First-principles data

- amorphous InGaZnO4, O atom (bonded to 1 In, 1 Ga and 1 Zn; 2.46 Å from the defect) at an O vacancy holding one H (charge -1; as H on metal; the missing O was bonded to 2 In, 1 Ga and 1 Zn; nearest metals Zn at 1.6 Å, Ga at 2.2 Å, In at 2.4 Å, Ga at 3.1 Å and In at 3.3 Å): r2SCAN (remark: such values missed their lab check; a learned potential made the glass; metals trap two of the electrons, and in HSE06 such forms are almost never as stable as charge +1) quadrupole coupling C_Q of ¹⁷O -3.77 MHz, field-gradient asymmetry η 0.82
- amorphous In-Ga-Zn oxide (In:Ga:Zn = 3:1:1), O atom (bonded to 4 In; 2.68 Å from the defect) at an O vacancy holding one H (charge +1; as H on metal; the missing O was bonded to 1 In and 3 Zn; nearest metals Zn at 2.0 Å, Zn at 2.1 Å, Zn at 2.4 Å, In at 2.5 Å and In at 3.0 Å): HSE06 on r2SCAN geometries (remark: such values missed their lab check; a learned potential made the glass) quadrupole coupling C_Q of ¹⁷O -2.35 MHz
- a-GaZnO (Ga:Zn = 1:1), O atom (bonded to 2 Ga and 1 Zn; 2.73 Å from the defect) (the lower in coupling of 2 such) at an O vacancy holding two H (charge 0; as two H on metals; the missing O was bonded to 2 Ga and 2 Zn; nearest metals Ga at 1.9 Å, Zn at 2.3 Å, Zn at 2.7 Å, Zn at 3.0 Å and Ga at 3.0 Å): HSE06 on r2SCAN geometries (remark: such values missed their lab check; a learned potential made the glass) quadrupole coupling C_Q of ¹⁷O -5.28 MHz
- amorphous oxide with a metal composition of In:Ga:Zn = 5:1:6, O atom (bonded to 3 In at 2.09 to 2.13 Å), melt-quench model no. 3, without defects: LAK on r2SCAN geometries (remark: such values missed their lab check; a learned potential made the glass) quadrupole coupling C_Q of ¹⁷O 2.63 MHz